Relaxed structures from a DFT study of Ir(CH2CHCH2)(CO)3 adsorbed on Ir(211) precovered with 2.2 CH2CHCH2 per nm²

They can include metastable forms and reference structures, such as a clean host or a free molecule. Learned potentials proposed many of the starting structures, and made any amorphous part.

A slab (C18H25Ir121O3), relaxed in rev-vdW-DF2 with the first 60 atoms held:
167
Lattice="13.643 0 0 -2.7286 13.3674 0 0 0 25" pbc="T T F"
Ir 6.822 0 6
Ir -0.273 1.337 6
Ir 6.276 2.674 6
Ir -0.819 4.01 6
Ir 5.73 5.347 6
Ir -1.364 6.684 6
Ir 5.184 8.02 6
Ir -1.91 9.357 6
Ir 4.639 10.694 6
Ir -2.456 12.031 6
Ir 2.183 0.446 6.788
Ir 8.732 1.782 6.788
Ir 1.637 3.119 6.788
Ir 8.186 4.456 6.788
Ir 1.091 5.792 6.788
Ir 7.64 7.129 6.788
Ir 0.546 8.466 6.788
Ir 7.094 9.803 6.788
Ir 0 11.139 6.788
Ir 6.549 12.476 6.788
Ir 11.187 0.891 7.575
Ir 4.093 2.228 7.575
Ir 10.642 3.565 7.575
Ir 3.547 4.901 7.575
Ir 10.096 6.238 7.575
Ir 3.002 7.575 7.575
Ir 9.55 8.912 7.575
Ir 2.456 10.248 7.575
Ir 9.004 11.585 7.575
Ir 1.91 12.922 7.575
Ir 0 0 8.363
Ir 6.549 1.337 8.363
Ir -0.546 2.674 8.363
Ir 6.003 4.01 8.363
Ir -1.091 5.347 8.363
Ir 5.457 6.684 8.363
Ir -1.637 8.02 8.363
Ir 4.912 9.357 8.363
Ir -2.183 10.694 8.363
Ir 4.366 12.031 8.363
Ir 9.004 0.446 9.151
Ir 1.91 1.782 9.151
Ir 8.459 3.119 9.151
Ir 1.364 4.456 9.151
Ir 7.913 5.792 9.151
Ir 0.819 7.129 9.151
Ir 7.367 8.466 9.151
Ir 0.273 9.803 9.151
Ir 6.822 11.139 9.151
Ir -0.273 12.476 9.151
Ir 4.366 0.891 9.938
Ir 10.914 2.228 9.938
Ir 3.82 3.565 9.938
Ir 10.369 4.901 9.938
Ir 3.274 6.238 9.938
Ir 9.823 7.575 9.938
Ir 2.729 8.912 9.938
Ir 9.277 10.248 9.938
Ir 2.183 11.585 9.938
Ir 8.732 12.922 9.938
Ir 13.353 1.332 10.698
Ir 6.251 2.667 10.712
Ir 12.799 4.005 10.707
Ir 5.705 5.342 10.724
Ir 12.257 6.68 10.707
Ir 5.157 8.015 10.716
Ir 11.71 9.358 10.712
Ir 4.616 10.693 10.714
Ir 11.173 12.028 10.706
Ir 4.079 13.362 10.717
Ir 2.153 0.424 11.481
Ir 8.698 1.758 11.501
Ir 1.613 3.115 11.454
Ir 8.158 4.444 11.461
Ir 1.068 5.783 11.459
Ir 7.617 7.127 11.46
Ir 0.523 8.475 11.463
Ir 7.057 9.814 11.496
Ir -0.028 11.154 11.508
Ir 6.527 12.473 11.5
Ir 11.176 0.903 12.287
Ir 4.104 2.229 12.264
Ir 10.652 3.561 12.27
Ir 3.572 4.919 12.317
Ir 10.121 6.244 12.278
Ir 3.012 7.572 12.283
Ir 9.561 8.917 12.271
Ir 2.462 10.274 12.307
Ir 8.995 11.57 12.287
Ir 1.917 12.93 12.299
Ir 13.597 0.011 13.07
Ir 6.526 1.354 13.113
Ir -0.54 2.68 13.097
Ir 6.019 4.017 13.129
Ir -1.084 5.349 13.109
Ir 5.478 6.69 13.127
Ir -1.627 8.014 13.109
Ir 4.907 9.342 13.097
Ir 11.454 10.678 13.094
Ir 4.346 12.034 13.071
Ir 1.868 1.793 13.757
Ir 8.451 3.125 13.787
Ir 1.339 4.435 13.777
Ir 7.917 5.793 13.796
Ir 0.788 7.122 13.772
Ir 7.359 8.456 13.785
Ir 0.25 9.761 13.797
Ir 8.955 0.464 13.869
Ir 6.786 11.107 13.86
Ir -0.43 12.484 13.921
Ir 3.704 3.49 14.548
Ir 10.276 4.87 14.538
Ir 9.728 7.563 14.534
Ir 2.635 8.852 14.549
Ir 8.707 12.916 14.501
Ir 4.254 0.915 14.581
Ir 10.945 2.225 14.581
Ir 3.193 6.211 14.586
Ir 9.286 10.252 14.583
Ir 2.215 11.511 14.594
C 8.325 0.234 15.913
H 5.043 10.939 15.89
C 6.115 11.123 15.897
C -1.296 12.829 15.857
H 4.536 13.349 15.906
H 12.876 3.361 16.14
C 6.489 12.496 16.108
H 11.463 10.024 16.206
C 11.797 3.361 16.328
C 10.49 9.541 16.348
O -2.376 13.058 16.298
H 8.561 1.157 16.448
C 11.156 4.678 16.434
C 10.494 8.073 16.418
H 6.691 10.377 16.448
Ir 0.557 12.387 16.417
C 4.513 3.033 16.454
H 5.452 3.606 16.51
C 3.724 7.15 16.533
H 11.497 7.641 16.532
C 3.35 8.572 16.508
C 2.627 11.711 16.51
C 4.703 1.561 16.587
H 11.865 5.503 16.582
H 7.467 12.698 16.58
H 5.758 1.264 16.698
C 11.185 2.131 16.719
C 2.75 6.123 16.697
H 4.785 6.905 16.66
H 4.186 9.254 16.701
C 9.379 10.349 16.734
H 1.713 6.414 16.894
H 11.848 1.313 17.015
H 10.318 4.723 17.149
H 3.049 5.177 17.143
H 9.779 7.65 17.143
H 2.487 8.819 17.148
H 9.588 11.363 17.085
H 3.758 3.426 17.155
H 8.53 9.855 17.219
H 10.23 2.17 17.255
O 3.393 11.613 17.406
C 3.783 0.802 17.493
H 2.851 1.349 17.693
C 0.088 11.485 17.974
H 4.261 0.503 18.437
O -0.203 10.901 18.934

A slab (C18H25Ir121O3), relaxed in rev-vdW-DF2 with the first 60 atoms held:
167
Lattice="13.643 0 0 -2.7286 13.3674 0 0 0 25" pbc="T T F"
Ir 6.822 0 6
Ir -0.273 1.337 6
Ir 6.276 2.674 6
Ir -0.819 4.01 6
Ir 5.73 5.347 6
Ir -1.364 6.684 6
Ir 5.184 8.02 6
Ir -1.91 9.357 6
Ir 4.639 10.694 6
Ir -2.456 12.031 6
Ir 2.183 0.446 6.788
Ir 8.732 1.782 6.788
Ir 1.637 3.119 6.788
Ir 8.186 4.456 6.788
Ir 1.091 5.792 6.788
Ir 7.64 7.129 6.788
Ir 0.546 8.466 6.788
Ir 7.094 9.803 6.788
Ir 0 11.139 6.788
Ir 6.549 12.476 6.788
Ir 11.187 0.891 7.575
Ir 4.093 2.228 7.575
Ir 10.642 3.565 7.575
Ir 3.547 4.901 7.575
Ir 10.096 6.238 7.575
Ir 3.002 7.575 7.575
Ir 9.55 8.912 7.575
Ir 2.456 10.248 7.575
Ir 9.004 11.585 7.575
Ir 1.91 12.922 7.575
Ir 0 0 8.363
Ir 6.549 1.337 8.363
Ir -0.546 2.674 8.363
Ir 6.003 4.01 8.363
Ir -1.091 5.347 8.363
Ir 5.457 6.684 8.363
Ir -1.637 8.02 8.363
Ir 4.912 9.357 8.363
Ir -2.183 10.694 8.363
Ir 4.366 12.031 8.363
Ir 9.004 0.446 9.151
Ir 1.91 1.782 9.151
Ir 8.459 3.119 9.151
Ir 1.364 4.456 9.151
Ir 7.913 5.792 9.151
Ir 0.819 7.129 9.151
Ir 7.367 8.466 9.151
Ir 0.273 9.803 9.151
Ir 6.822 11.139 9.151
Ir -0.273 12.476 9.151
Ir 4.366 0.891 9.938
Ir 10.914 2.228 9.938
Ir 3.82 3.565 9.938
Ir 10.369 4.901 9.938
Ir 3.274 6.238 9.938
Ir 9.823 7.575 9.938
Ir 2.729 8.912 9.938
Ir 9.277 10.248 9.938
Ir 2.183 11.585 9.938
Ir 8.732 12.922 9.938
Ir 13.355 1.333 10.698
Ir 6.252 2.665 10.711
Ir 12.797 4.008 10.707
Ir 5.703 5.34 10.723
Ir 12.254 6.682 10.717
Ir 5.158 8.013 10.716
Ir 11.71 9.355 10.716
Ir 4.617 10.691 10.715
Ir 11.175 12.028 10.701
Ir 4.08 13.359 10.719
Ir 2.157 0.423 11.479
Ir 8.698 1.755 11.5
Ir 1.613 3.115 11.454
Ir 8.16 4.445 11.461
Ir 1.065 5.784 11.46
Ir 7.617 7.12 11.461
Ir 0.527 8.476 11.464
Ir 7.062 9.809 11.489
Ir -0.034 11.152 11.51
Ir 6.527 12.472 11.498
Ir 11.177 0.911 12.28
Ir 4.106 2.228 12.262
Ir 10.648 3.57 12.271
Ir 3.566 4.914 12.314
Ir 10.107 6.26 12.312
Ir 3.011 7.57 12.282
Ir 9.561 8.901 12.269
Ir 2.467 10.271 12.308
Ir 9.003 11.594 12.257
Ir 1.917 12.927 12.298
Ir 13.6 0.012 13.071
Ir 6.529 1.346 13.114
Ir -0.539 2.682 13.093
Ir 6.013 4.007 13.129
Ir -1.088 5.354 13.114
Ir 5.473 6.682 13.13
Ir -1.627 8.024 13.12
Ir 4.912 9.338 13.099
Ir 11.441 10.682 13.105
Ir 4.357 12.027 13.077
Ir 1.868 1.795 13.755
Ir 8.45 3.118 13.787
Ir 1.338 4.435 13.778
Ir 7.892 5.769 13.791
Ir 0.787 7.124 13.773
Ir 7.357 8.446 13.774
Ir 0.252 9.765 13.799
Ir 8.961 0.461 13.867
Ir 6.811 11.095 13.86
Ir -0.427 12.486 13.924
Ir 3.706 3.489 14.548
Ir 10.274 4.854 14.541
Ir 2.636 8.849 14.549
Ir 9.229 10.221 14.531
Ir 8.71 12.9 14.499
Ir 4.26 0.915 14.579
Ir 10.955 2.221 14.576
Ir 3.191 6.21 14.584
Ir 9.763 7.557 14.591
Ir 2.221 11.51 14.591
C 8.37 0.232 15.924
C 6.229 11.134 15.927
C -1.271 12.869 15.863
H 4.589 13.315 15.938
H 5.161 10.917 15.969
H 12.917 3.353 16.112
C 6.571 12.522 16.113
C 11.841 3.326 16.313
O -2.34 13.138 16.306
H 8.586 1.167 16.447
C 4.529 3.034 16.448
C 11.161 4.621 16.435
Ir 0.576 12.392 16.418
H 5.47 3.606 16.496
C 3.733 7.133 16.529
C 3.379 8.56 16.498
C 10.349 8.607 16.503
C 9.932 10.017 16.494
H 6.845 10.418 16.48
C 2.647 11.708 16.502
C 4.723 1.562 16.581
H 11.837 5.469 16.613
H 11.425 8.407 16.567
H 7.547 12.753 16.581
H 5.778 1.266 16.684
C 11.259 2.083 16.706
C 2.744 6.121 16.694
H 4.789 6.872 16.661
C 9.433 7.536 16.719
H 4.227 9.231 16.674
H 10.745 10.731 16.669
H 1.711 6.428 16.889
H 11.942 1.27 16.97
H 8.394 7.782 16.964
H 10.319 4.604 17.146
H 3.026 5.169 17.138
H 2.53 8.825 17.15
H 3.781 3.428 17.156
H 9.797 6.616 17.172
H 9.072 10.229 17.152
H 10.317 2.098 17.265
O 3.423 11.605 17.389
C 3.811 0.802 17.495
H 2.88 1.349 17.705
C 0.098 11.485 17.969
H 4.297 0.502 18.434
O -0.199 10.896 18.925

A slab (C18H25Ir121O3), relaxed in rev-vdW-DF2 with the first 60 atoms held:
167
Lattice="13.643 0 0 -2.7286 13.3674 0 0 0 25" pbc="T T F"
Ir 6.822 0 6
Ir -0.273 1.337 6
Ir 6.276 2.674 6
Ir -0.819 4.01 6
Ir 5.73 5.347 6
Ir -1.364 6.684 6
Ir 5.184 8.02 6
Ir -1.91 9.357 6
Ir 4.639 10.694 6
Ir -2.456 12.031 6
Ir 2.183 0.446 6.788
Ir 8.732 1.782 6.788
Ir 1.637 3.119 6.788
Ir 8.186 4.456 6.788
Ir 1.091 5.792 6.788
Ir 7.64 7.129 6.788
Ir 0.546 8.466 6.788
Ir 7.094 9.803 6.788
Ir 0 11.139 6.788
Ir 6.549 12.476 6.788
Ir 11.187 0.891 7.575
Ir 4.093 2.228 7.575
Ir 10.642 3.565 7.575
Ir 3.547 4.901 7.575
Ir 10.096 6.238 7.575
Ir 3.002 7.575 7.575
Ir 9.55 8.912 7.575
Ir 2.456 10.248 7.575
Ir 9.004 11.585 7.575
Ir 1.91 12.922 7.575
Ir 0 0 8.363
Ir 6.549 1.337 8.363
Ir -0.546 2.674 8.363
Ir 6.003 4.01 8.363
Ir -1.091 5.347 8.363
Ir 5.457 6.684 8.363
Ir -1.637 8.02 8.363
Ir 4.912 9.357 8.363
Ir -2.183 10.694 8.363
Ir 4.366 12.031 8.363
Ir 9.004 0.446 9.151
Ir 1.91 1.782 9.151
Ir 8.459 3.119 9.151
Ir 1.364 4.456 9.151
Ir 7.913 5.792 9.151
Ir 0.819 7.129 9.151
Ir 7.367 8.466 9.151
Ir 0.273 9.803 9.151
Ir 6.822 11.139 9.151
Ir -0.273 12.476 9.151
Ir 4.366 0.891 9.938
Ir 10.914 2.228 9.938
Ir 3.82 3.565 9.938
Ir 10.369 4.901 9.938
Ir 3.274 6.238 9.938
Ir 9.823 7.575 9.938
Ir 2.729 8.912 9.938
Ir 9.277 10.248 9.938
Ir 2.183 11.585 9.938
Ir 8.732 12.922 9.938
Ir 6.805 0.002 10.706
Ir 13.354 1.332 10.71
Ir 6.255 2.664 10.701
Ir 12.798 4.011 10.725
Ir 5.702 5.342 10.714
Ir 12.26 6.67 10.73
Ir 5.174 8.014 10.711
Ir 11.714 9.362 10.712
Ir 4.613 10.683 10.711
Ir 11.165 12.027 10.718
Ir 2.148 0.439 11.489
Ir 8.712 1.778 11.452
Ir 1.611 3.103 11.482
Ir 8.156 4.457 11.456
Ir 1.047 5.787 11.487
Ir 7.62 7.133 11.48
Ir 0.524 8.447 11.476
Ir 7.067 9.794 11.478
Ir -0.029 11.137 11.482
Ir 6.524 12.46 11.456
Ir 11.195 0.885 12.264
Ir 4.078 2.21 12.25
Ir 10.656 3.555 12.297
Ir 3.542 4.911 12.268
Ir 10.111 6.257 12.294
Ir 2.996 7.564 12.337
Ir 9.54 8.925 12.265
Ir 2.467 10.234 12.265
Ir 9.01 11.586 12.326
Ir 1.89 12.894 12.276
Ir 13.623 0.019 13.047
Ir 6.536 1.333 13.13
Ir 13.09 2.693 13.089
Ir 5.989 3.996 13.102
Ir 5.454 6.681 13.098
Ir 11.998 8.034 13.079
Ir 4.912 9.348 13.092
Ir -2.174 10.668 13.1
Ir 4.375 12.035 13.104
Ir 12.549 5.351 13.368
Ir 8.949 0.438 13.745
Ir 8.386 3.114 13.77
Ir 1.385 4.412 13.774
Ir 7.873 5.751 13.765
Ir 0.283 9.796 13.773
Ir 6.79 11.142 13.771
Ir 0.776 7.157 13.883
Ir 7.305 8.462 13.883
Ir -0.29 12.412 14.012
Ir 1.865 1.784 14.064
Ir 4.371 0.888 14.489
Ir 10.776 2.25 14.527
Ir 3.807 3.555 14.528
Ir 10.216 4.871 14.54
Ir 9.713 7.562 14.547
Ir 3.236 6.196 14.598
Ir 2.706 8.91 14.568
Ir 9.239 10.292 14.551
Ir 2.221 11.605 14.553
Ir 8.637 12.905 14.632
C -0.846 5.49 15.569
C -0.211 6.831 15.738
Ir -2.324 13.344 15.735
H -0.138 4.667 15.783
H -0.953 7.624 15.909
C -0.433 12.276 15.937
C 1.634 1.66 16.034
C 7.221 8.193 15.999
C 11.459 5.227 16.189
H 6.503 7.4 16.235
H 4.729 9.599 16.203
C 11.322 0.985 16.286
H 10.546 1.899 16.325
C 9.643 8.845 16.285
H 4.242 12.039 16.294
H 5.703 3.974 16.381
C 4.617 4.136 16.375
C 8.617 7.831 16.387
H 6.893 9.151 16.437
C 3.68 9.336 16.383
H 9.204 9.94 16.379
C 3.174 11.831 16.431
H 12.983 2.324 16.476
C 4.217 5.555 16.477
H 0.554 6.855 16.526
C 2.784 10.457 16.601
C 7.911 13.119 16.624
C 2.859 5.927 16.703
H 5.001 6.298 16.654
H 6.819 13.138 16.673
C 12.687 1.309 16.77
H 11.45 4.322 16.815
H 11.075 6.089 16.755
H 2.133 5.13 16.896
H 10.555 8.813 16.888
O 0.049 11.891 16.949
O 1.916 2.238 17.033
H 2.64 12.571 17.035
H 4.098 3.473 17.086
H 8.773 6.978 17.056
H 3.567 8.498 17.078
H 1.839 10.264 17.112
H 2.636 6.871 17.201
C 10.939 12.27 17.193
H 8.379 12.448 17.35
H 12.811 1.199 17.858
O 10.715 11.568 18.091
